DFT results

HSE06 gives a substitutional tin atom next to iron at an interstitial site in diamond cubic Si [Fd$\bar{3}$m] (charge +1, spin 3/2, about C2v symmetry, nucleus: Si with 4 Si at 2.34 to 2.36 Å, 4.55 Å from the atom with the most spin, mean of 4 alike) (remark: the isotropic part lacks core polarization) an A$_{iso}$(²⁹Si) of -3.09 MHz and an axial component b of the ²⁹Si hyperfine tensor (A∥ = a + 2b) of -0.43 MHz.
r2SCAN on HSE06 geometries gives Ge on N's site in beta-Si3N4 [P63/m] (charge -2, spin 1/2, on the N site with 3 Si at a mean 1.74 Å, about Cs symmetry, nucleus: Si with 4 N at 1.67 to 1.74 Å, 3.05 Å from the atom with the most spin, mean of 2 alike) (remark: this charge is never the stable one; the isotropic part lacks core polarization) an A$_{iso}$(²⁹Si) of -117 MHz and an axial component b of the ²⁹Si hyperfine tensor (A∥ = a + 2b) of -6.10 MHz.